Simulation summary

At the rev-vdW-DF2 level, a 3-layer stack of WSe2 in AbA BcB CaC stacking (sites lettered from the bottom, anions in capitals, doped by two symmetric gates, carriers at 300 K, atoms held fixed) (remark: not checked against measurements) shows a share of the carriers on layer 1 from the bottom with 1×10¹³ electrons per cm² of 0.38, a share of the carriers on layer 2 from the bottom with 1×10¹³ electrons per cm² of 0.43, a share of the carriers on layer 3 from the bottom with 1×10¹³ electrons per cm² of 0.19, a share of the carriers on layer 1 from the bottom with 3×10¹³ electrons per cm² of 0.37, a share of the carriers on layer 2 from the bottom with 3×10¹³ electrons per cm² of 0.40 and a share of the carriers on layer 3 from the bottom with 3×10¹³ electrons per cm² of 0.23.
According to B2GP-PLYP-D3(BJ)//ωB97X-D3(BJ), gaseous AlMe2Et (name: ethyldimethylaluminium) has a vertical ionization energy of 9.22 eV and an adiabatic ionization energy of 8.30 eV.
At the r2SCAN+rVV10 level, Pca2₁ ZrO₂ with 6.25% Lu on cation sites, compensated by vacancies on 1.56% of O sites ((001) epitaxial film, -2% biaxial strain, alloy modeled by one Zr₃₀Lu₂O₆₃ SQS) (remark: not checked against measurements) shows a mean static permittivity (at fixed strain) of 23.5, a static permittivity normal to the film (at fixed strain) of 27.1, a mean optical permittivity of 4.99, a static permittivity along the long axis a (at fixed strain) of 19.7, a static permittivity along b (at fixed strain) of 23.7 and a static permittivity along the polar axis c (at fixed strain) of 27.1.
According to PBEsol on rescaled r2SCAN geometries, a free-standing (100) slab, 1.14 nm thick, of cubic Rh (space group Fm3̄m) (6 atomic layers thick, top surface covered by an ordered hydrogen overlayer at 6.9 atoms nm⁻², T = 300 K, current ∥ [011]) (remark: not checked against measurements) has a ballistic conductance per width of 20.7 G₀/nm, a ballistic conductance per cross-sectional area of 1.41 ×10¹⁵ S/m², a ratio to the bulk's ballistic conductance per area of 0.607, a ratio to the bulk's conductivity (at the same constant relaxation time) of 0.432 and a ratio to the clean film's ballistic conductance (along the same crystal direction) of 0.754.
At the ωB97X-D3(BJ) level, gaseous NiCl2(OH2)⁺ (doublet, cation of: aquadichloronickel) shows a zero-point energy of 0.742 eV, a lowest harmonic wavenumber of 34 cm-1 and a highest harmonic wavenumber of 3852 cm-1.
According to DD-RSH-CAM, substitutional Pt in diamond cubic Si (space group Fd3̄m) (remark: not converged with the cell's size; unreliable, as a larger cell changes the relaxation energy greatly) has a mean phonon energy (electron capture at charge +1) of 34 meV.
At the LC-ωPBE-D3(BJ)/SMD//B3LYP-D4 level, the aqueous HF + Ge(OH)₃(OGe(OH)₃) reaction that gives GeF(OH)₃ + Ge(OH)₄ (non-ionized species at 1 mol·L⁻¹ in pure water, solvent not modeled explicitly) (remark: checked against only a few measurements; the continuum hydrates HF too weakly) shows a Gibbs energy of reaction at 25 °C of -28.6 kJ/mol.
At the PBE0-D3(BJ)/SMD//B3LYP-D4 level, the aqueous cleavage of the Si-H bond of SiH(SiH3)2-H (a cluster model of silicon) by acid hydrolysis with H3O⁺ (3 extra explicit H2O, [etchant] = 1 M, direct route, no adduct) (remark: this method missed its lab check; probably too high, as the hydronium must stay beside the bond) shows a Gibbs energy of the reactant complex relative to the separated reactants (25 °C) of 31.5 kJ/mol, a Gibbs energy of the transition state relative to the separated reactants (Si-O forms, Si-H breaks and 2 H transfers, 25 °C) of 133.5 kJ/mol and a Gibbs energy of the product complex relative to the separated reactants (25 °C) of 5.0 kJ/mol.
At the HSE06 + transition-state theory with r2SCAN prefactors level, interstitial H in amorphous Ga-Zn oxide (Ga:Zn = 1:2) (156-atom sample no. 1) (remark: a learned potential made the glass; the activation energy is too high, to judge by measurements) shows an activation energy of the defect's diffusivity (charge +1, 100 to 400 °C) of 1.17 eV and a log10 of the diffusivity's Arrhenius prefactor in cm²/s (charge +1, 100 to 400 °C) of -2.1.
According to ωB97M-V//r2SCAN+rVV10, tricarbonyl(trimethylenemethane)ruthenium adsorbed on a full inhibitor layer of tris(dimethylamino)(methyl)silane (bound by SiMe(NMe2)3 + H* → SiC5H15N2* + C2H7N; 1.4 per nm²) on a-SiO₂ with a surface OH coverage of 4.1 per nm² (1.45 nm² supercell) (remark: not checked against measurements; one patch of a glass that a learned potential made; the slab has a lower form) has a molecular adsorption energy (negative if bound) of -0.69 eV.
According to LC-ωPBE-D3(BJ)/SMD//B3LYP-D4, the aqueous reaction H2O2 + Zn(OH)(OIn(OH)2(H2O))(H2O)2 → In(OH)2(OOH)(H2O) + Zn(OH)2(H2O)2 (undissociated molecules at 1 mol/L in pure water, no explicit solvent) (remark: checked against only a few measurements) has a Gibbs energy of reaction at 25 °C of 77.2 kJ/mol.
At the CCSD(T)//PBE0-D3(BJ) level, the gas-phase reaction HfCp2(NH2)2 → HfCp2(NH2) + NH2 (remark: not checked against measurements) shows a bond dissociation enthalpy at 298 K of 363.1 kJ/mol.
According to r2SCAN (VASP), interstitial Cu atom at an intrinsic stacking fault (ISF) on (111) in cubic GaP (space group F4̄3m) (charge state +1, relative to its most stable bulk site on the lower-energy side of the polar fault) (remark: not checked against measurements; uncertain by about 0.005 eV from the potential step across the fault) has a site energy (0.3 Å from the fault's middle towards the anion face, beside 3 P and 3 Ga) of 0.026 eV, a site energy (1.6 Å from the fault's middle towards the anion face, beside 3 P and 3 Ga) of 0.149 eV, a site energy (2.8 Å from the fault's middle towards the cation face, beside 3 P and 3 Ga) of 0.062 eV, a site energy (4.4 Å from the fault's middle towards the anion face, beside 4 P) of -0.014 eV, a site energy (5.1 Å from the fault's middle towards the cation face, beside 4 P) of -0.007 eV and a site energy (10.7 Å from the fault's middle towards the anion face, beside 4 P) of 0.001 eV.
According to ωB97M-V//ωB97X-D3(BJ), the gas-phase dissociation ZnMe(OMe)⁻ → Zn(OMe) + CH3⁻ (remark: not checked against measurements; the ion is at best metastable) has a dissociation energy at 0 K of 3.03 eV.
According to ωB97M-V/SMD//B3LYP-D4, the intermediate in the aqueous cleavage of the Si-N bond of Si(OH)3-NH2 (a cluster model of silicon nitride) by H3PO4 (2 further explicit waters, etchant at 1 mol/L, associative path; at this point: adduct) has a Si-N Wiberg bond order (bond to the leaving group) of 0.42, an intrinsic atomic orbital charge on the central Si of 1.86 e and an intrinsic atomic orbital charge on the leaving N of -0.77 e.
At the r2SCAN+rVV10 level, a free-standing (001) slab of monoclinic (P21/c) HfO₂ with 6 cation layers (1 H₂O adsorbed on each surface per 26 Å² cell) (remark: this method missed its lab check) shows a surface energy (mean of both faces, relative to the crystal and free H2O at 0 K) of 0.63 J/m2 and an energy change from the bare film (per H2O taken up, negative if favorable) of -2.316 eV.
At the r2SCAN ΔSCF level, an In atom (neighbours O at 2.11, 2.14, 2.32, 2.43 and 2.56 Å; H at 1.79 Å; nearest metal Ga at 3.01 Å; 1.79 Å from the defect) at interstitial H (charge -1; as H on metal; nearest metals In at 1.8 Å, Ga at 2.8 Å, In at 3.1 Å, In at 3.1 Å and Zn at 3.2 Å) in amorphous InGaZnO4 of low density (4.75 g/cm³) (remark: not checked against measurements; a learned potential made the glass; usually not the lowest form at this charge; without the cell's charged background, about 0.2 eV higher per unit of positive charge) shows a core-level In 3d binding-energy shift (relative to its element's mean in the defect-free film) of -0.08 eV.
At the ωB97M-V/SMD//B3LYP-D4 with no outer waters level, aqueous [TeOF2(OH)3]⁻ (octahedral, singlet) shows a lowest Wiberg bond order from Te to F of 0.41, a highest Wiberg bond order from Te to F of 0.42, a Wiberg bond order from Te to oxo of 0.99, a lowest Wiberg bond order from Te to hydroxide of 0.59 and a highest Wiberg bond order from Te to hydroxide of 0.60.
According to LAK with a full core hole on r2SCAN geometries, an O atom (neighbours In at 2.04 Å (which has 5 O), Zn at 2.04 Å (4 O), Zn at 2.05 Å (5 O), Zn at 2.43 Å (5 O), Zn at 2.45 Å (5 O)) in amorphous In-Zn oxide (In:Zn = 1:3) (defect-free, quenched sample 2, 1 eV broadening, energy scale calibrated to ZnO's measured peak) (remark: such values missed their lab check; a learned potential made the glass) has an onset of the O K-edge absorption (where the cross-section reaches 0.25 Mb) of 530.97 eV, a centroid of the O K-edge absorption (over 528 to 548 eV) of 538.04 eV and a peak energy of the O K-edge absorption (the only peak) of 534.8 eV.
At the r2SCAN+rVV10 level, a substrate-free film of 10 cation planes cut parallel to (110) from a halite-type MgO crystal (Fm-3m) (cell: 2×2, cell area: 50 Å², HCl uptake: 2 per face per cell) (remark: not checked against measurements) shows a surface stress along the cell's 5.92 Å edge (positive if tensile) of -3.44 N/m, a surface stress perpendicular to the cell's 5.92 Å edge (positive if tensile) of 0.55 N/m and a magnitude of the shear surface stress along the cell's 5.92 Å edge of 0.00 N/m.
At the transition-state theory on optB88-vdW//r2SCAN+rVV10 level, the reaction NMe3 → C3H8N* + H* (by C-H scission, on the surface's metal atoms; NMe3 = trimethylamine) on bare TiN(100) (1.16 nm² cell, gas at 10 Pa) (remark: r2SCAN+rVV10 missed its lab check on sticking probabilities) shows a Arrhenius activation energy of the reaction from the adsorbed state (250 °C) of 1.73 eV, a log10 of the rate constant of the reaction from the adsorbed state in s⁻¹ (250 °C) of -4.2, a log10 of the reverse rate constant in s⁻¹ (250 °C) of 2.8 and a log10 of the reaction probability per collision (250 °C) of -11.7.
At the ωB97M-V//ωB97X-D3(BJ) level, the gas-phase ion-pair formation e⁻ + SnMe3(O2CH) → SnMe3⁺ + O2CH⁻ + e⁻ (remark: not checked against measurements) shows a thermochemical threshold energy at 0 K of 7.13 eV.
At the HSE06 on r2SCAN geometries level, an O atom (bonded to 1 In, 1 Ga and 1 Zn; to 1 In, 1 Ga and 2 Zn without the defect; 3.86 Å from the defect) at interstitial H (charge +1; as a hydroxyl; nearest metals Zn at 2.4 Å, Zn at 2.5 Å, Zn at 2.6 Å, Zn at 2.8 Å and Zn at 2.9 Å) in a-In–Ga–Zn–O with cation ratio In:Ga:Zn = 1:3:6 (remark: such values missed their lab check; a learned potential made the glass; includes a lasting rearrangement of the glass) shows a quadrupole coupling C_Q of ¹⁷O of 3.30 MHz.
At the HSE06 (relaxed in HSE06) level, a-InGaZnO (In:Ga:Zn = 1:3:2) with one O atom replaced by F (nearest neighbors of the original O atom: Ga (1.85 Å), In (2.06 Å), In (2.12 Å), Zn (2.47 Å), E_F = E_C, vs. ½F₂ and ½O₂) (remark: a learned potential made the glass; not checked against measurements; one site in one model) shows a formation energy (charge +1) of -0.15 eV.
At the HSE06 (partly with r2SCAN force constants) + T-matrix and Boltzmann transport level, As on Zn's site in wurtzite ZnO (space group P63mc) (charge +1, no free-carrier scattering, 1e20 defects/cm³) (remark: the same calculation in r2SCAN missed its lab check on dopants that give free carriers; the defect's scattering is probably a little low; the longest shear waves are probably too slow) shows a mean phonon-defect scattering rate (0.5 THz) of 0.25 ns⁻¹ and a mean phonon-defect scattering rate (1 THz) of 3.6 ns⁻¹.
According to transition-state theory on rev-vdW-DF2//r2SCAN+rVV10, the reaction HfI4 → HfI3* + I* on hydroxylated monoclinic ZrO₂(1̄11) with 4.5 bridging OH nm⁻² (lateral cell area 1.33 nm², under 10 Pa of gas) (remark: this method missed its lab check on sticking probabilities; includes a rearrangement of the surface) has a Arrhenius activation energy of the reaction from the adsorbed state (250 °C) of 0.42 eV, a log10 of the rate constant of the reaction from the adsorbed state in s⁻¹ (250 °C) of 8.3 and a log10 of the forward rate per site in s⁻¹, ignoring the reverse reaction (250 °C) of 3.9.
According to RPBE, an Ni monomer on Ni(100) has a distance to the nearest Ni atom (at its lowest site) of 2.36 Å, a height above the clean surface's outermost atom (at its lowest site) of 1.57 Å, a Bader charge (at its lowest site) of 0.01 e and a magnitude of its Hirshfeld spin moment (at its lowest site) of 0.90 μB.
According to LAK on r2SCAN geometries, In-site-doped InGaZnO₄ (R3m, Ta/(Ta + In) = 6.25 at.%, N_Ta = 7.7×10²⁰ cm⁻³) (Ga and Zn on separate crystal planes, periodically arranged neutral dopants, cell fixed to the undoped r2SCAN one, spin-orbit interaction omitted) (remark: not checked against measurements) has a band velocity relative to the undoped band's (corrected for the array's band folding, at the Fermi surface) of 0.93, a spectral weight kept by the unfolded band (at the Fermi surface) of 90 %, a share of the band on Ta (at the Fermi surface) of 5.6 % and a share of the band on the replaced atom before doping (at the Fermi surface) of 1.6 %.
At the HSE06-D3(BJ)//r2SCAN+rVV10 level, the reaction O-H* + HfI4 → O-HfI3* + HI on amorphous WO₃ with 4.1 OH/nm² (model of the native oxide on W) (1.46 nm² supercell) (remark: not checked against measurements; one patch of a glass that a learned potential made) shows a reaction energy (from the separated reactants to the adsorbed products) of -1.61 eV, a reaction energy (from the separated reactants to the separated products) of -1.10 eV and a desorption energy of the gaseous product of 0.51 eV.
At the r2SCAN ΔSCF level, an O atom (neighbours In at 2.10 Å (which has 5 O), In at 2.13 Å (5 O), In at 2.22 Å (6 O), In at 2.31 Å (6 O)) in amorphous In-Ga-Zn oxide (In:Ga:Zn = 2:3:1) (defect-free, quenched sample 2) (remark: not checked against measurements; a learned potential made the glass) shows a core-level O 1s binding-energy shift (relative to its element's mean in the defect-free film) of -0.12 eV.
At the CCSD(T)//PBE0-D3(BJ) level, the gas-phase reaction TeMe(NHMe) → TeMe + NHMe (remark: not checked against measurements; spin-orbit coupling is treated only roughly) shows a bond dissociation enthalpy at 298 K of 194.8 kJ/mol.
According to rev-vdW-DF2//r2SCAN+rVV10, the reaction Ru(EtCp)(NC4H4) → RuC11H13N(H)* (in which the surface's O-H bond parts, with what it took from the surface in brackets; Ru(EtCp)(NC4H4) = (ethylcyclopentadienyl)(pyrrolyl)ruthenium) on a-Ta₂O₅ with a surface OH coverage of 4.7 per nm² (1.27 nm² supercell) (remark: not checked against measurements; one patch of a glass that a learned potential made; the path is probably at a poor site; the slab has a lower form) has a reaction energy (from the separated reactants to the adsorbed products) of -1.61 eV.